the aqueous cleavage of the Si-Si bond of SiH3-SiH3 (a cluster model of silicon) by OH⁻ with N(CH3)4⁺ (associative mechanism, 3 additional explicit waters, preformed etchant complex at 1 mol/L) was studied in ωB97M-V/C-PCM//B3LYP-D4 (remark: this method missed its lab check; the change with temperature is unreliable), where its log10 k (Eyring, per bond, k in s⁻¹, 80 °C, 1 M preassociated etchant) equals 6.0.
the aqueous cleavage of the Ga-N bond of [Ga(OH)3-NH2]⁻ (a cluster model of GaN in an alkali) by H2O2 (keeping its O-O bond) (plus 3 explicit H2O, etchant conc. 1 M, route beginning with attachment of the incoming group to the metal) was studied in PBE0-D3(BJ)/SMD//B3LYP-D4 (remark: this method missed its lab check; the change with temperature is unreliable; the metal has fewer neighbors than in many solids, so may react far more easily than its film; the metal may hold too few waters; ωB97M-V's barriers on metals are below measured ones), where its log10 of the reaction rate per bond in 1/s from the Eyring equation at 80 °C with 1 M etchant equals 8.7.
Within ωB97M-V/C-PCM//B3LYP-D4, the aqueous cleavage of the Si-O bond of Si(OSiH3)(OH)2-OSiH3 (a cluster model of SiO2) by H2F3⁻ (3 further explicit waters, etchant at 1 mol/L, associative path) (remark: this method missed its lab check; the change with temperature is unreliable) is found to have a log10 of the reaction rate per bond in 1/s from the Eyring equation at 80 °C with 1 M etchant of 2.5.
Within PBE0-D3(BJ)/SMD//B3LYP-D4, Si-N bond breaking by H2O, with assistance from H3PO4, in the water-solvated Si(CH2SiH3)(OH)2-NHSiH3 cluster model of SiCN (with 3 extra explicit water molecules and 1 M etchant, via an associative route) (remark: this method missed its lab check; the change with temperature is unreliable; ωB97M-V's Si-N barriers are far below those from measured etch rates) is found to have a log10 of the reaction rate per bond in 1/s from the Eyring equation at 80 °C with 1 M etchant of 4.6 and a log10 of the reaction rate per bond in 1/s from the Eyring equation at 160 °C with 1 M etchant of 4.2.
Within PBE0-D3(BJ)/SMD//B3LYP-D4, Si-Si oxidation in SiH2(SiH3)-SiH3 (Si cluster model) by aqueous H2O2 + NH3 (+3 explicit H2O, [preassociated etchant] = 1 M, stepwise oxidation) (remark: this method missed its lab check; the change with temperature is unreliable) is found to have a log10 k (Eyring, per bond, k in s⁻¹, 80 °C, 1 M preassociated etchant) of -0.3.
Within LC-ωPBE-D3(BJ)/SMD//B3LYP-D4, the aqueous cleavage of the Si-O bond of Si(CH3)3-OH (a cluster model of a low-k organosilicate) by H3PO4 (3 further explicit waters, etchant at 1 mol/L, direct path with no adduct) (remark: this method missed its lab check; the change with temperature is unreliable; a structure keeps a stray imaginary mode) is found to have a log10 of the reaction rate per bond in 1/s from the Eyring equation at 80 °C with 1 M etchant of -1.4 and a log10 of the reaction rate per bond in 1/s from the Eyring equation at 160 °C with 1 M etchant of -0.3.
the aqueous-phase F⁻ attack that cleaves the Si–N bond of the SiN_x model cluster SiF3-N(SiH3)2 (with 3 extra explicit water molecules and 1 M etchant, via an associative route) was studied in DLPNO-CCSD(T)/CBS//B3LYP-D4 plus ωB97M-V/SMD solvation (remark: this method missed its lab check; the change with temperature is unreliable; ωB97M-V's Si-N barriers are far below those from measured etch rates), where its log10 of the reaction rate per bond in 1/s from the Eyring equation at 80 °C with 1 M etchant equals 1.1.
Within ωB97M-V/C-PCM//B3LYP-D4, Ge–Si oxidation by H2O2(aq) in SiGe modeled as the Ge(SiH3)F2-SiH3 cluster (3 more waters included explicitly, 1 mol dm⁻³ etchant, oxidation proceeds stepwise) (remark: this method missed its lab check; the change with temperature is unreliable; ωB97M-V's barriers for Ge and SiGe are far above those from measured etch rates) is found to have a log10 of the reaction rate per bond in 1/s from the Eyring equation at 80 °C with 1 M etchant of -0.4.
W-O bond breaking by H3PO4(aq) in WO3 modeled as a WO2(OH)-OWO2OH cluster (plus 3 explicit H2O, etchant conc. 1 M, route beginning with attachment of the incoming group to the metal) was studied in LC-ωPBE-D3(BJ)/SMD//B3LYP-D4 (remark: this method missed its lab check; the change with temperature is unreliable; rough, as its top isn't a saddle; the metal has fewer neighbors than in many solids, so may react far more easily than its film; the metal may hold too few waters; ωB97M-V's barriers on metals are below measured ones; forms with a further bridge, which can be much lower, were left out), where its log10 of the reaction rate per bond in 1/s from the Eyring equation at 80 °C with 1 M etchant equals 7.5 and its log10 of the reaction rate per bond in 1/s from the Eyring equation at 160 °C with 1 M etchant equals 8.5.
the aqueous cleavage of the B-O bond of [B(OH)3-OSiH3]⁻ (a cluster model of borosilicate glass) by water (3 further explicit waters, in pure water, dissociative path) was studied in PBE0-D3(BJ)/SMD//B3LYP-D4 (remark: this method missed its lab check; the change with temperature is unreliable), where its log₁₀(k_TST/s⁻¹) per bond (pure H₂O, 80 °C) equals 6.4 and its log₁₀(k_TST/s⁻¹) per bond (pure H₂O, 160 °C) equals 6.2.
Within r2SCAN-D4/SMD//B3LYP-D4, the aqueous cleavage of the Si-O bond of Si(OH)3-OSiH3 (a cluster model of SiO2) by water (helped by ethylenediamine) (3 further explicit waters, etchant at 1 mol/L, associative path) (remark: this method missed its lab check; the change with temperature is unreliable) is found to have a log10 of the reaction rate per bond in 1/s from the Eyring equation at 80 °C with 1 M etchant of 4.7.
Within r2SCAN-D4/SMD//B3LYP-D4, the GeH2(GeH3)-GeH3 + NH3 reaction in water (Ge-Ge cleavage, Ge cluster model) (explicit solvation by 3 extra waters, 1 molar etchant, direct channel, not via an adduct) (remark: this method missed its lab check; the change with temperature is unreliable; ωB97M-V's barriers for Ge and SiGe are far above those from measured etch rates) is found to have a log10 of the reaction rate per bond in 1/s from the Eyring equation at 80 °C with 1 M etchant of -10.5.
the aqueous cleavage of the Ga-O bond of Ga(OH)2(H2O)-OZn(OH)(H2O)2 (a cluster model of an oxide of In, Ga, Zn or Sn, such as IGZO or ITO) by F⁻ (3 further explicit waters, etchant at 1 mol/L, a path on which the metal first binds the new group) was studied in PBE0-D3(BJ)/SMD//B3LYP-D4 (remark: this method missed its lab check; the change with temperature is unreliable; the metal has fewer neighbors than in many solids, so may react far more easily than its film; the metal may hold too few waters; ωB97M-V's barriers on metals are below measured ones; forms with a further bridge, which can be much lower, were left out), where its log10 of the reaction rate per bond in 1/s from the Eyring equation at 80 °C with 1 M etchant equals 6.9.
Within r2SCAN-D4/SMD//B3LYP-D4, the aqueous cleavage of the Si-N bond of Si(NHSiH3)2(OH)-NHSiH3 (a cluster model of silicon nitride) by H2SO4 (3 further explicit waters, etchant at 1 mol/L, its parts already together, associative path) (remark: this method missed its lab check; the change with temperature is unreliable; ωB97M-V's Si-N barriers are far below those from measured etch rates) is found to have a log10 k (Eyring, per bond, k in s⁻¹, 80 °C, 1 M preassociated etchant) of 7.5 and a log10 k (Eyring, per bond, k in s⁻¹, 160 °C, 1 M preassociated etchant) of 6.6.
the aqueous cleavage of the Si-O bond of Si(OH)2-O in the ring Si(OH)2O(SiH2O)4 (a cluster model of SiO2) by HF2⁻ (with 3 extra explicit water molecules and 1 M etchant, via an associative route) was studied in r2SCAN-D4/SMD//B3LYP-D4 (remark: this method missed its lab check; the change with temperature is unreliable), where its log10 of the reaction rate per bond in 1/s from the Eyring equation at 80 °C with 1 M etchant equals 5.8.
Within LC-ωPBE-D3(BJ)/SMD//B3LYP-D4, hydrolysis of the Ge–Sn bond in the GeSn cluster model GeF3-SnH3 by H2O in aqueous solution (associative mechanism, in pure water, 3 extra water molecules treated explicitly) (remark: this method missed its lab check; the change with temperature is unreliable) is found to have a log₁₀(k_TST/s⁻¹) per bond (pure H₂O, 80 °C) of -15.5 and a log₁₀(k_TST/s⁻¹) per bond (pure H₂O, 160 °C) of -12.1.
Si(OH)3–OSiH3 + H3O⁺(aq) (Si–O acid hydrolysis, SiO2 cluster model) (1 further explicit water, etchant at 1 mol/L, associative path) was studied in LC-ωPBE-D3(BJ)/SMD//B3LYP-D4 (remark: this method missed its lab check; the change with temperature is unreliable; with so few waters the separated reactants lie too high, so the etchant seems too reactive), where its log10 of the reaction rate per bond in 1/s from the Eyring equation at 80 °C with 1 M etchant equals 0.1 and its log10 of the reaction rate per bond in 1/s from the Eyring equation at 160 °C with 1 M etchant equals 1.0.
Within DLPNO-CCSD(T)/CBS//B3LYP-D4 plus ωB97M-V/SMD solvation, the aqueous cleavage of the Si-Cl bond of Si(OSiH3)(OH)2-Cl (a cluster model of SiO2 with leftover Cl) by F⁻ (3 further explicit waters, etchant at 1 mol/L, associative path) (remark: this method missed its lab check; the change with temperature is unreliable) is found to have a log10 of the reaction rate per bond in 1/s from the Eyring equation at 80 °C with 1 M etchant of 6.6.
Within ωB97M-V/C-PCM//B3LYP-D4, the aqueous cleavage of the Ge-O bond of Ge(OH)3-OSiH3 (a cluster model of SiGe's oxide) by two HF (associative mechanism, 3 additional explicit waters, preformed etchant complex at 1 mol/L) (remark: this method missed its lab check; the change with temperature is unreliable) is found to have a log10 k (Eyring, per bond, k in s⁻¹, 80 °C, 1 M preassociated etchant) of 4.4.
Al-N bond breaking by H3PO4(aq) in AlN modeled as an Al(OH)2(H2O)-NHAl(OH)2(H2O) cluster (plus 3 explicit H2O, etchant conc. 1 M, route beginning with attachment of the incoming group to the metal) was studied in PBE0-D3(BJ)/SMD//B3LYP-D4 (remark: this method missed its lab check; the change with temperature is unreliable; the metal has fewer neighbors than in many solids, so may react far more easily than its film; the metal may hold too few waters; ωB97M-V's barriers on metals are below measured ones; forms with a further bridge, which can be much lower, were left out), where its log10 of the reaction rate per bond in 1/s from the Eyring equation at 80 °C with 1 M etchant equals 5.3 and its log10 of the reaction rate per bond in 1/s from the Eyring equation at 160 °C with 1 M etchant equals 6.9.
F⁻-induced Si–Si bond scission in the silicon model cluster SiH2(OH)–SiH2SiH3 in water (with 3 extra explicit water molecules and 1 M etchant, via an associative route) was studied in LC-ωPBE-D3(BJ)/SMD//B3LYP-D4 (remark: this method missed its lab check; the change with temperature is unreliable), where its log10 of the reaction rate per bond in 1/s from the Eyring equation at 80 °C with 1 M etchant equals 0.7.
Si–H bond cleavage in Si(OH)2F-H by HF in aqueous solution (with 3 extra explicit water molecules and 1 M etchant, via an associative route) was studied in DLPNO-CCSD(T)/CBS//B3LYP-D4 plus ωB97M-V/SMD solvation (remark: this method missed its lab check; the change with temperature is unreliable), where its log10 of the reaction rate per bond in 1/s from the Eyring equation at 80 °C with 1 M etchant equals 0.2.
Si–Si bond scission by H2F3⁻ in water for the silicon model cluster SiH(SiH3)2–SiH3 (with 3 extra explicit water molecules and 1 M etchant, via an associative route) was studied in r2SCAN-D4/SMD//B3LYP-D4 (remark: this method missed its lab check; the change with temperature is unreliable), where its log10 of the reaction rate per bond in 1/s from the Eyring equation at 80 °C with 1 M etchant equals -4.9.
Within LC-ωPBE-D3(BJ)/SMD//B3LYP-D4, the breaking of the Si-N bond by HF2⁻(aq) in SiN_x modeled as the cluster Si(NH2)3-NHSiF3 (with 3 extra explicit water molecules and 1 M etchant, via an associative route) (remark: this method missed its lab check; the change with temperature is unreliable; probably overstates the barrier, as another protonated group would leave first; ωB97M-V's Si-N barriers are far below those from measured etch rates) is found to have a log10 of the reaction rate per bond in 1/s from the Eyring equation at 80 °C with 1 M etchant of 1.7.